[HSE06 hybrid DFT] Mg4GeSe5 (I4/m): transverse sound velocity v_t of the polycrystalline aggregate = 3.103 km/s, elastic-constant Debye temperature T_D = 371.6 K
[GGA-PBEsol] Sc3S2 (R-3m), +2.4% uniaxial strain along [0001]: DOS near E_F (about ±0.2 eV) = 0.958 states/eV per atom, polarization-averaged intraband plasma energy = 2.451 eV, in-plane Drude plasma frequency = 2.214 eV, unscreened plasma frequency along c = 2.865 eV, orientationally averaged ρλ figure of merit = 19.20 10⁻¹⁶ Ω m², basal-plane ρλ = 22.02 10⁻¹⁶ Ω m²
[HLE17] Ga4Al2N5Sb (P3m1): DOS near E_F (about ±0.4 eV) = 0.097 states/eV per atom
[PET-OMat-S (machine-learned potential)] ZnSnS2 (Pmc21, orthorhombic) (remark: doubtful: it includes the strain energy of another functional's geometry): enthalpy of formation = -0.48 eV/atom
[PET-OMat-S (machine-learned potential)] Ca3YLu2Ni6 (Cmmm, orthorhombic), keeping the Ca3YLu2Rh6 lattice: softest optical mode frequency at q = 0 (negative if unstable) = 57.36 1/cm
[WC] TaCoIrAl (Pmmm, orthorhombic): magnetic moment = 0.13 μ_B/atom
[LC-ωPBE] ZnAlPTe (R3m, rhombohedral): calculated minimum vertical band gap = 6.729 eV
[DFT-LDA] RbKLaYO4 (P2/m, monoclinic): atomic volume = 16.8 Å³/atom
[B3LYP] CTe2 (carbon ditelluride) (Pa-3, cubic), at a pressure of 1.5 GPa: calculated minimum vertical band gap = 2.014 eV
[vdW-DF2] Cs3SO4H (P-43m): stiffness matrix element C44 = 13.78 GPa, polycrystalline Poisson's ratio ν (Hill average) = 0.298, polycrystalline longitudinal elastic wave velocity v_l = 3.505 km/s, transverse sound velocity v_t of the polycrystalline aggregate = 1.880 km/s, elastic-constant Debye temperature T_D = 216.4 K
[r2SCAN meta-GGA] ZrTiFeAl3 (R3m) (remark: doubtful): magnetic moment = 0.24 μ_B/atom
[DFT-LDA] PtPdAgAl (P4mm, tetragonal): atomic volume = 14.4 Å³/atom